| Formula | Symmetry | Case | Theory | Remark | Result |
|---|---|---|---|---|---|
| monoclinic HfO2 | - | C_O–V_O, charge -2, on the O site with 4 Hf at 2.14 to 2.25 Å, atom: C with 4 Hf at 2.08 to 2.15 Å and 1 O at 2.63 Å, part of the defect | r²SCAN | - | QTAIM atomic charge of C in the ground state -1.88 e |
| amorphous SiO2 with 4.1 Si-CH3 per nm² | - | C atom (in C3H6O2; bonded to 2 O and C, and to C of the surface) of reacted EtCOOH (turned into C4H9O2 (with CH3 from the slab, on Si)), coverage 0.69 per nm² | r²SCAN on r²SCAN+rVV10 geometries | one small patch, and a learned potential made the glass; other products may be lower | atoms-in-molecules (AIM) charge on C in the ground state 1.01 e; net Bader charge of the core-ionized carbon atom, core-hole charge included -0.05 e; increase in the adsorbate's Bader electron population with the core hole (an overestimate of the charge transfer) 0.62 |
| α-Al2O3 | R-3c | C on Al's site next to C on O's site, charge -1, atom: C with 1 C at 1.32 Å and 3 Al at 1.94 to 2.08 Å, part of the defect | r²SCAN | - | QTAIM atomic charge of C in the ground state -1.02 e |
| Mo | Im-3m | C_i defect, lowest-energy site, C coordinated by 6 Mo | r²SCAN | - | net Bader charge of carbon -1.49 e; volume of the C atom's Bader basin 8.8 Å³ |
| bare (0001)-oriented ruthenium surface | - | C atom (bonded to H, 2 C and Zr; one of 5 alike) of intact adsorbed ZrCp(NMe2)3, adsorption density 0.99 nm⁻² | r²SCAN on r²SCAN+rVV10 geometries | the hole is probably overscreened in this small cell; a charge-transfer final state, so the main line may lie higher | net Bader charge of the core-ionized carbon atom, core-hole charge included -1.28 e; increase in the adsorbate's Bader electron population with the core hole (an overestimate of the charge transfer) 0.81 |
| 2×1-reconstructed Si(100) slab with both atoms of every dimer singly H-terminated | - | C atom (in C7H7O; bonded to 2 H, O and C) of reacted benzaldehyde (turned into C7H7O (with H from the slab, on Si)), adsorption density 0.85 nm⁻² | r²SCAN on r²SCAN+rVV10 geometries | other products may be lower | atoms-in-molecules (AIM) charge on C in the ground state 0.55 e; net Bader charge of the core-ionized carbon atom, core-hole charge included -0.56 e; increase in the adsorbate's Bader electron population with the core hole (an overestimate of the charge transfer) 0.16 |
| pristine TiN(100) | - | C atom (bonded to 3 H and C; one of 2 alike) of intact adsorbed tricarbonyl(2,3-dimethylbutadiene)ruthenium, adsorption density 0.86 nm⁻² | r²SCAN on r²SCAN+rVV10 geometries | - | atoms-in-molecules (AIM) charge on C in the ground state 0.03 e |
| bare RuAl(110) | - | C atom (bonded to O and Co, and to 2 Ru and Al of the surface; one of 2 alike) of intact adsorbed CoCp(CO)2, coverage 1.00 per nm² | r²SCAN on r²SCAN+rVV10 geometries | - | atoms-in-molecules (AIM) charge on C in the ground state 0.32 e; net Bader charge of the core-ionized carbon atom, core-hole charge included -0.36 e; increase in the adsorbate's Bader electron population with the core hole (an overestimate of the charge transfer) 1.06 |